Re5Ni (space group P4/mmm) by PET-OMat-S (machine-learned potential) → G_Hill 140.8 GPa, isotropic Young's modulus in the Voigt–Reuss–Hill (VRH) scheme 366.4 GPa, elastic stiffness coefficient c11 517.7 GPa, elastic stiffness coefficient c12 193.4 GPa, elastic stiffness coefficient c13 239.5 GPa, elastic stiffness coefficient c33 390.8 GPa
LiO4Tc (space group Cmcm, orthorhombic) by DFT-PBEsol → volume per atom 13 Å³/atom
CHf2In2 (space group R-3m, rhombohedral), +3% biaxial strain in the (0001) plane by HSE12s → theoretical bandgap energy 0.0 eV
B3InN4 (space group Cm, monoclinic) by DFT-HSE06 → theoretical minimum vertical band gap 1.879 eV